First-principles data

With r2SCAN+rVV10, we obtain for monoclinic Y6Bi2As3Te [C2/m, no. 12] a volume of 27.3 Å³ per atom.